First-principles data

According to DFT (LDA), the (100) surface of TiCoNiSi2 (I-4m2) (7.1 Å film) (remark: doubtful: it includes the strain energy of another functional's geometry) has a surface energy of 2.67 J/m².
At the DFT-PBE level, the (110) facet of β′-CuZn (8.2 Å film) (remark: doubtful: it includes the strain energy of another functional's geometry) shows a surface energy of 1.43 J/m².
At the DFT-r2SCAN level, the (10-10) facet of w-indium mononitride (15.3 Å film) shows a surface energy of 1.45 J/m².
According to EAM (force field), the (100) facet of NiCu2 (#71) (3.7 Å film) has a surface energy of 1.86 J/m².
According to DFT-PBE, the (10-10) surface of wurtzite AlN (P63mc) (16.2 Å film) (remark: doubtful: it includes the strain energy of another functional's geometry) has a surface energy of 2.20 J/m².
According to PET-OMAD-S (machine-learned potential), the (010) surface of SnSi3CGe3 (Cm) (7.6 Å film) has a surface energy of 1.07 J/m².
As measured, the (001) surface of MgO (Fm-3m) has a surface energy of 1.2 J/m² (rock-salt, (001) face). According to MACE-MPA-0 (machine-learned potential), the (001) facet of B1 magnesium monoxide (6.3 Å film) has a surface energy of 0.79 J/m².
At the DFT-r2SCAN level, the (010) facet of B27 titanium monosilicide (3.6 Å film) shows a surface energy of 2.04 J/m².
At the DFT-PBE level, the (11-20) facet of HfNb2VC4 (#160) (7.9 Å film) shows a surface energy of 3.03 J/m².
According to PBE+D2, the (100) facet of B31 nickel monosilicide (10.2 Å film) (remark: doubtful: it includes the strain energy of another functional's geometry) has a surface energy of 2.67 J/m².
According to DFT-PBEsol, the (11-20) facet of calcium subnitride (#166) (5.3 Å film) has a surface energy of 0.95 J/m².
According to SevenNet-l3i5 (machine-learned potential), the (10-11) facet of CaZn2Sb2 (#164) (10.4 Å film) has a surface energy of 0.29 J/m².
At the MACE-MPA-0 (machine-learned potential) level, the (010) facet of AlGaAs2 (#8) (9.9 Å film) shows a surface energy of 0.56 J/m².
At the PET-OMAD-S (machine-learned potential) level, the (11-20) facet of HfZrN2 (#187) (6.2 Å film) shows a surface energy of 2.48 J/m².
According to PET-MAD-S 1.6 (machine-learned potential), the (100) facet of Ag2HgSiTe4 (#121) (15.7 Å film) has a surface energy of 0.36 J/m².
According to SevenNet-l3i5 (machine-learned potential), the (100) facet of GeSiO4 (#31) (4.1 Å film) has a surface energy of 1.86 J/m².
At the MACE-MPA-0 (machine-learned potential) level, the (11-20) facet of hexagonal zinc monosulfide (7.7 Å film) shows a surface energy of 0.39 J/m².
According to DFT-PBEsol, the (100) facet of RuPd2NiGe2 (#129) (5.5 Å film) has a surface energy of 1.60 J/m².
According to DFT-PBE, the (100) facet of orthorhombic nickel monogermanide (#62) (10.8 Å film) has a surface energy of 1.71 J/m².
According to DFT-PBEsol, the (001) facet of pyrite-type platinum diphosphide (#205) (11.4 Å film) has a surface energy of 1.67 J/m².
At the DFT-r2SCAN level, the (11-20) facet of Ni2PAs (#187) (3.5 Å film) (remark: doubtful: it includes the strain energy of another functional's geometry) shows a surface energy of 0.66 J/m².
According to vdW-DF-C09, the (10-10) facet of hafnium(III) nitride (#194) (8.1 Å film) (remark: doubtful: it includes the strain energy of another functional's geometry) has a surface energy of 2.73 J/m².
At the DFT-PBE level, the (001) surface of brezinaite (Cr3S4) (C2/m) (10.8 Å film) shows a surface energy of 1.22 J/m².
At the DFT-PBE level, the (001) surface of epsilon-FeSi (P213) (6.6 Å film) (remark: doubtful: it includes the strain energy of another functional's geometry) shows a surface energy of 2.42 J/m².
At the MACE-MPA-0 (machine-learned potential) level, the (110) surface of B2 CoFe (Pm-3m) (12.1 Å film) shows a surface energy of 2.43 J/m².
According to DFT-PBEsol, the (010) surface of Sc2InGaN4 (P21/m) (7.9 Å film) has a surface energy of 2.22 J/m².
At the PET-OMAD-S (machine-learned potential) level, the (100) surface of LiLaTiO4 (P4/nmm) (9.4 Å film) shows a surface energy of 0.70 J/m².
According to DFT-PBE, the (11-20) facet of hexagonal molybdenum monophosphide (6.4 Å film) (remark: doubtful: it includes the strain energy of another functional's geometry) has a surface energy of 2.39 J/m².
According to DFT-PBE, the (11-20) facet of CdSiN2 (#160) (6.3 Å film) has a surface energy of 0.35 J/m².
At the DFT-PBEsol level, the (100) facet of ScInO3 (#12) (11.5 Å film) (remark: doubtful: it includes the strain energy of another functional's geometry) shows a surface energy of 1.10 J/m².
According to DFT-r2SCAN, the (11-20) facet of vanadium aluminium carbide MAX phase (7.2 Å film) (remark: doubtful: it includes the strain energy of another functional's geometry) has a surface energy of 2.97 J/m².
At the PET-OMat-S (machine-learned potential) level, the (10-10) facet of rubidium graphite (#191) (4.3 Å film) shows a surface energy of 1.99 J/m².